First-principles data

We ran GGA-PBE on Mn₆Ru₂Cu [#139] and found that its maximum magnetic moment on an individual atom is 2.95 Bohr magnetons, its net magnetization is 0.00 T and its abs((N_↑ − N_↓)/(N_↑ + N_↓)) at EF is 0.0 %.